Calculated properties

Formula  Space group  System  Theory  Result
CeSn₃S₈  No. 221  -  r²SCAN  computed band gap 0.00 eV
InBiTe  No. 62  -  r2SCAN+rVV10  computed widest gap near the Fermi level 0.829 eV; computed gap between filled and empty levels 0.829 eV
CoNi₂Zn  No. 166  (101̄0) surface, d_slab = 5.1 Å  GGA-PBEsol  computed band gap 0.00 eV
Li3AsSSe3  Cm  -  HSE  volume 23.0 Å³ per atom
ScPd₂In₂  No. 164  -  r²SCAN  lattice constant a 4.587 Å; lattice constant c 5.486 Å; density 8.097 g/cm³; mean distance to the nearest neighbour 2.734 Å; shortest distance between two atoms 2.725 Å
LaCmCl₆  No. 174  -  BLYP+U  magnetic moment 0.88 μB per atom
ordered Ga₀.₄Al₀.₆P  No. 5  (100) surface, d_slab = 8.6 Å  HSE  mean distance to the nearest neighbour 2.336 Å; distance between the film's outermost nuclei 7.917 Å; shortest distance between two atoms 2.307 Å
Ag₃Sn  No. 194  (0001) surface, d_slab = 7.1 Å  WC  surface energy 0.91 J/m²
ordered Hf₀.₅Zr₀.₅As₀.₅P₀.₅  No. 160  -  GGA-PBEsol  volume 18.6 Å³ per atom
SrZn  No. 62  -  HSE  density of states within about 0.4 eV of the Fermi level 0.727 states/eV per atom
PtNi₂Ga  No. 119  -  PET-OMat-S (machine-learned potential)  volume 12.8 Å³ per atom
CaAgF₃  No. 161  (112̄0) surface, d_slab = 5.9 Å  SevenNet-l3i5 (machine-learned potential)  surface energy 0.33 J/m²
Co₂WSi₂  No. 139  -  HSE12s  density of states within about 0.4 eV of the Fermi level 0.373 states/eV per atom
TiCrC  No. 189  Ge-for-C substitution (GeC) (9-fold site), 1 out of 9  TM  density of states within about 0.4 eV of the Fermi level 0.602 states/eV per atom; spin polarisation near the Fermi level -27.13 %; net spin moment of the cell 8.52 μB; largest spin moment on one atom 1.128 μB
Li₄CuNBr₂  No. 71  (100) surface, d_slab = 3.6 Å  HISS+SOC  computed smallest direct gap 3.438 eV
Ni₆Ge₂Si  No. 189  (101̄0) surface, d_slab = 22.2 Å  HSE  computed band gap 0.00 eV